Computed values

GeSi6C in R3m, (11-20) surface, 5.5 Å film; r²SCAN+SOC (remark: doubtful); N(E) within ~0.2 eV of EF: 0.247 states/eV per atom
Al2NiSr(11-20) in R3m, d_slab = 4.2 Å; HSE06 (remark: doubtful); N(E) within ~0.2 eV of EF: 0.655 states/eV per atom